Calculations on ZnSnO₂ (Pnnm) with r2SCAN+rVV10 yield a mass per unit volume of 5.78 g/cm^3, a decomposition energy ΔEd (compound minus competing phases) of 87 meV atom⁻¹ and a cohesive energy (E_coh) of 4.19 eV atom⁻¹.
Calculations on GaSiSb (P4₁2₁2) with r2SCANh (remark: without LO-TO splitting) yield a highest Γ-point phonon frequency of 403 1/cm.